Simulation summary

## (101)-oriented alpha-cristobalite SiO2 with 4.9 Q3 Si-OH surface sites per nm², band of the Si-O stretch of OH bonded to La and Si (2 modes per cell) at the reacting site before the step La-O-H* + Hf(NMe2)4 → La-O-Hf(NMe2)3* + HNMe2 (earlier: LaCp3 binds at O-H and loses Cp as CpH, then H2O replaces the grafted group's Cp with OH, releasing CpH (twice)), A_cell = 1.6 nm²
rev-vdW-DF2 results
remark: other bonds also changed, which the equation doesn't show
avg. bond length (stretching bonds): 1.638 Å